| compound | system | theory | remark | cross-section at the top of the only O K-edge NEXAFS peak [Mb] |
|---|---|---|---|---|
| low-density a-InGaZnO₄ (ρ = 5.24 g/cm³) | mean spectrum of 32 random O atoms, defect-free, 1 eV broadening, energy axis calibrated against the measured ZnO peak | r2SCAN with a full core hole | not checked against measurements; a learned potential made the glass | 0.96 |